DFT results

At the r2SCAN+rVV10 and r2SCAN level, monoclinic ordered Sr₃SbAs₀.₅P₀.₅ (space group P2₁/c) shows an electron–LO-phonon coupling constant α_e of 1.18, a binding energy of the electron polaron of 19 meV, an electron-polaron mass m_pol of 0.27 m0, a Fröhlich coupling constant α for holes of 2.05, a binding energy E_pol of a hole polaron of 35 meV and a hole effective mass including the polaron correction of 1.1 m0.